[r²SCAN] V in Pm-3n, (001) surface, 4.1 Å film: mean distance to the nearest neighbour = 2.445 Å, distance between the film's outermost nuclei = 2.486 Å, shortest distance between two atoms = 2.320 Å